Ga4SiO8 in C2/m / DFT-r2SCAN / D$_{calc}$: 5.316 g/cm^3 / average nearest-neighbor distance ⟨d$_{NN}$⟩: 1.819 Å / lattice parameter along the a axis: 12.29 Å / b: 2.942 Å / c lattice constant: 9.311 Å / angle β between the conventional lattice vectors a and c: 126.2 °
CaMgZn$_2$Al in I-4m2, no. 119, +1.5% biaxial strain in the (001) plane, other dimensions held / SOGGA (remark: without LO-TO splitting) / highest-frequency Γ mode without LO–TO splitting: 267 cm^-1
Nb$_2$Cu in P2$_1$/m, no. 11, on the lattice of V2Cu / DFT-PBEsol (remark: without LO-TO splitting) / highest-frequency Γ mode without LO–TO splitting: 341 cm^-1
Re5Ga in Cmmm, +1.5% biaxial strain in the (100) plane / DFT-r2SCAN / lowest optical-branch frequency at the BZ center (negative for an imaginary mode): 56.93 cm^-1
CoNiCuAl$_3$ in P3m1, no. 156, +1.6% biaxial strain in the (11-20) plane / DFT-r2SCAN / electron-phonon mass enhancement parameter λ: 0.202 / electron mean free path at 300 K: 19.06 nm
Cu2ZnPd in Fm-3m / rev-vdW-DF2 (remark: doubtful: the cell and its end members may not have kept one structure) / mixing enthalpy with respect to Pm-3m CuZn and Pm-3m CuPd: -62.24 meV atom⁻¹
cristobalite-type AlPO$_4$ in I-4, no. 82, +1.5% uniaxial strain along [100] / DFT (LDA) / strain energy per atom: 0.388 meV atom⁻¹ / uniaxial stress (tension positive): 0.595 GPa
NiTe in R-3m, no. 166, +1% uniaxial strain along [1-100] / r²SCAN-L / near-Fermi-level density of states (DOS, window half-width ≈ 0.2 eV): 0.700 states/eV per atom / mean Fermi speed: 4.854 10⁵ m/s
CaHfN2 in I41/amd / DFT-r2SCAN (remark: without LO-TO splitting) / highest-frequency Γ mode without LO–TO splitting: 563 cm^-1
Sc$_2$NbZn in P4/mmm, no. 123, -3.6% biaxial strain in the (100) plane, other dimensions held / DFT-HSE06 / lowest optical-branch frequency at the BZ center (negative for an imaginary mode): 142.1 cm^-1
Ag$_2$HgSnSTe$_3$ in Cm, no. 8 / optB86b-vdW / theoretical band gap: 0.00 eV
HfNbC in R3m, no. 160 / optB88-vdW / near-Fermi-level density of states (DOS, window half-width ≈ 0.2 eV): 0.693 states/eV per atom / mean Fermi speed: 3.642 10⁵ m/s
CaMnCr$_4$Se$_8$ in F-43m, no. 216, -0.5% uniaxial strain along [111] / DFT-r2SCAN (remark: without LO-TO splitting) / highest-frequency Γ mode without LO–TO splitting: 287 cm^-1
BeZnSTe in R3m, -0.8% uniaxial strain along [0001] / PBEsol on HSE06 bands with spin–orbit coupling / direction-averaged μ$_e$ at 300 K: 116.2 cm²/Vs / μ$_n$ (∥ stress, 300 K): 147.5 cm²/Vs / electron mobility μ$_e$ at 300 K averaged over directions normal to the stress axis: 100.6 cm²/Vs / directionally averaged hole mobility at 300 K: 190.9 cm²/Vs / longitudinal hole mobility μ$_h$ (along the stress, T = 300 K): 71.34 cm²/Vs / 300 K mobility of holes averaged over directions perpendicular to the stress: 250.7 cm²/Vs
HfRuCoZn in F-43m, no. 216 / MACE-MPA-0 (machine-learned potential) (remark: without LO-TO splitting) / highest-frequency Γ mode without LO–TO splitting: 197 cm^-1
SrPdSi in P6$_3$/mmc, no. 194 / PET-MAD-S 1.6 (machine-learned potential) / lowest optical-branch frequency at the BZ center (negative for an imaginary mode): 65.03 cm^-1